DFT-r2SCAN gives ZnAu$_2$Ag$_6$ (C2/m, monoclinic) a density of electronic states at ε$_F$ of 0.25 per eV per atom.
r²SCAN+rVV10 predicts that C$_6$H$_{18}$Cl$_2$O$_6$P$_2$Pd (Cc, monoclinic) has a formation energy per atom of -0.61 eV/atom.